Computed values

compound; system; functional; remark; electronic free energy relative to its polar form with 10×10¹³ holes per cm² [meV per 4-atom cell]; electronic free energy relative to its polar form with 3×10¹³ holes per cm² [meV per 4-atom cell]; electronic free energy relative to its polar form with 1×10¹³ holes per cm² [meV per 4-atom cell]; electronic free energy relative to its polar form with no carriers [meV per 4-atom cell]; electronic free energy relative to its polar form with 1×10¹³ electrons per cm² [meV per 4-atom cell]; electronic free energy relative to its polar form with 3×10¹³ electrons per cm² [meV per 4-atom cell]
an SnS-type monolayer of SnS at the transition state of uniform polarization reversal; doped by two symmetric gates, carriers at 300 K, atoms held fixed; r²SCAN+rVV10; not checked against measurements; 89.37; 91.76; 93.66; 95.31; 89.15; 80.00